First-principles data

PBEsol+DMFT predicts that L12 Rh3V has a largest lasting moment of a d shell in the paramagnet of 0.135 μB, a largest instantaneous moment of a d shell of 1.859 μB and a mass enhancement of the quasiparticles of 1.203.

PBEsol+DMFT gives CaV2B6 (Immm) a largest lasting moment of a d shell in the paramagnet of 0.143 μB, a largest instantaneous moment of a d shell of 1.759 μB and a mass enhancement of the quasiparticles of 1.142.

PBEsol+DMFT predicts that a neutral As vacancy in LaRhAsO (P4/nmm) (32-atom cell) has a largest lasting moment of a d shell in the paramagnet of 0.067 μB and a largest instantaneous moment of a d shell of 1.212 μB.

PBEsol+DMFT gives neutral V(Ni) (14-fold site) in monoclinic Ni8Co4Y (C2/m, monoclinic) (26 atoms/cell) a largest lasting moment of a d shell in the paramagnet of 1.011 μB and a largest instantaneous moment of a d shell of 1.643 μB.

PBEsol+DMFT gives hcp Ni a largest lasting moment of a d shell in the paramagnet of 0.325 μB, a largest instantaneous moment of a d shell of 1.040 μB and a mass enhancement of the quasiparticles of 2.268.

PBEsol+DMFT gives the cubic GaRhSb(110) surface (F-43m, cubic) (slab thickness = 4.3 Å) a largest lasting moment of a d shell in the paramagnet of 0.071 μB, a largest instantaneous moment of a d shell of 1.129 μB and a mass enhancement of the quasiparticles of 1.056.

PBEsol+DMFT gives neutral V(Gd) in tetragonal Pd2GdO4 (I41/a, tetragonal) (28 atoms/cell) a largest lasting moment of a d shell in the paramagnet of 0.340 μB and a largest instantaneous moment of a d shell of 1.201 μB.

PBEsol+DMFT predicts that neutral O(i) in tetragonal Ni8Ca (I4/mmm, tetragonal) (27 atoms/cell) has a largest lasting moment of a d shell in the paramagnet of 0.348 μB and a largest instantaneous moment of a d shell of 1.040 μB.

PBEsol+DMFT predicts that HfFe4Ge2 (P42/mnm) has a largest lasting moment of a d shell in the paramagnet of 1.240 μB, a largest instantaneous moment of a d shell of 2.108 μB and a mass enhancement of the quasiparticles of 2.889.

PBEsol+DMFT predicts that orthorhombic Ni3RhRu4 (Imm2, orthorhombic) has a largest lasting moment of a d shell in the paramagnet of 0.176 μB, a largest instantaneous moment of a d shell of 1.587 μB and a mass enhancement of the quasiparticles of 1.373.

PBEsol+DMFT predicts that a neutral Pd vacancy (11-fold site) in CoPd5As (P4/mmm) (28-atom cell) has a largest lasting moment of a d shell in the paramagnet of 1.905 μB and a largest instantaneous moment of a d shell of 2.006 μB.

PBEsol+DMFT gives Mn(Co) in trigonal Co2BaF6 (P-31m, trigonal) (on 1 of 6 sublattice sites) a largest lasting moment of a d shell in the paramagnet of 4.912 μB and a largest instantaneous moment of a d shell of 4.921 μB.

PBEsol+DMFT gives Ag(Pt) (site 4 of 4) in tetragonal Pt9Mn2Hf (P4/mmm, tetragonal) (5.56% Ag-doped) a largest lasting moment of a d shell in the paramagnet of 3.997 μB and a largest instantaneous moment of a d shell of 4.091 μB.

PBEsol+DMFT predicts that Al(Si) (4-fold site) in rhombohedral PdRuSi4 (R-3m, rhombohedral) (25% Al-doped) has a largest lasting moment of a d shell in the paramagnet of 0.064 μB and a largest instantaneous moment of a d shell of 1.363 μB.

PBEsol+DMFT predicts that neutral Ga(P) in tetragonal GaFe5P (P4/mmm, tetragonal) (28 atoms/cell) has a largest lasting moment of a d shell in the paramagnet of 1.949 μB and a largest instantaneous moment of a d shell of 2.382 μB.

PBEsol+DMFT predicts that Ga(Cu) in triclinic PbCuF6 (P-1, triclinic) (on 1 of 4 sublattice sites) has a largest lasting moment of a d shell in the paramagnet of 0.958 μB and a largest instantaneous moment of a d shell of 0.995 μB.